DFT results

Ba₂C₃ [Pnnm] by r2SCAN -> calculated direct gap E_g^dir 1.20 eV, calculated E_g^SOC 0.96 eV
SrO2 [I4/mcm] by r2SCAN -> formation enthalpy -2.0 eV/atom [experiment: SrO2 (I4/mmm): formation enthalpy -633.4 kJ/mol, or -2.188 eV/atom (298 K)]